Computed values

CaAg3In(100) surface (space group I4mm), thickness t = 10.3 Å
functional: N12
work function φ: 3.3 eV

YInSe3 (space group P3m1), sheet, 3 layers
functional: r2SCAN+D3(BJ)
remark: doubtful
work function φ: 7.2 eV

Ni5Ga2Si(100) surface (space group I4/mmm), thickness t = 7.3 Å
functional: r2SCAN+rVV10
work function φ: 4.9 eV

Ca3ZrPd4 (space group P4/mmm), (110) surface, 7.2 Å film
functional: DFT-r2SCAN
work function φ: 3.3 eV

Hf3Zr2Mn(100) surface (space group Cmmm), thickness t = 7.3 Å
functional: rev-vdW-DF2
work function φ: 4.3 eV

SrMg2Zn2 (space group I4/mmm), (100) surface, 8.8 Å film
functional: HSEsol
work function φ: 3.3 eV

NiAgAl3(11-20) surface (space group R3m), thickness t = 4.2 Å
functional: DFT (LDA)
work function φ: 4.5 eV

Ag3Zn3Ga2 (space group C2/m), (010) surface, 6.8 Å film
functional: DFT-PBEsol
work function φ: 4.2 eV

Ba2Pt2In (space group C2/c), (010) surface, 12.4 Å film
functional: BEEF-vdW
work function φ: 2.9 eV

Rh2ZnB(110) surface (space group Cmcm), thickness t = 11.2 Å
functional: DFT-PBEsol
work function φ: 4.4 eV

MoFe2Pt3(110) surface (space group P4/mmm), thickness t = 3.8 Å
functional: DFT (LDA)
work function φ: 5.0 eV

CoTe (space group P4/nmm), sheet, 4 layers
functional: DFT-r2SCAN
work function φ: 4.2 eV

PdSeO3, neutral Pd vacancy in a sheet, 40-atom cell
functional: MS-PBEl
work function φ: 5.5 eV

iridium(10-11) surface (space group R-3m), thickness t = 11.7 Å
functional: r2SCAN+SOC
work function φ: 5.5 eV
experiment: Ir (Fm-3m): work function = 5.67 eV (one particular crystal face)

MgLaNiAl, (110) film, about 8 Å thick (on the ordered crystal's own axes)
functional: TASK
work function φ: 3.9 eV

NbRuNiAl (space group I-4m2), (100) surface, 4.0 Å film
functional: DFT-r2SCAN
work function φ: 3.9 eV

PtAg (space group Pmmn), (010) surface, 7.1 Å film
functional: rMS-RPBEl
work function φ: 5.0 eV

AgTeF6(001) surface (space group Fm-3m), thickness t = 8.6 Å
functional: TM
work function φ: 6.5 eV

Sc2PdSi2(100) surface (space group P4/mbm), thickness t = 6.3 Å
functional: r2SCAN+D3(BJ)
work function φ: 3.7 eV

MnFe4(0001) surface (space group R-3m), thickness t = 4.0 Å
functional: DFT-PBEsol
work function φ: 4.1 eV

MgScZr (space group I4mm), (110) surface, 11.3 Å film
functional: EV93
work function φ: 3.1 eV

MnP-type WP (space group Pnma), (010) surface, 8.1 Å film
functional: r2SCAN+SOC
work function φ: 4.6 eV

RhPt2Al3(110) surface (space group P4/mmm), thickness t = 8.2 Å
functional: optB86b-vdW
work function φ: 5.0 eV

Ca3Mg4Y2(11-20) surface (space group P-3m1), thickness t = 11.0 Å
functional: MS-B86bl
work function φ: 3.2 eV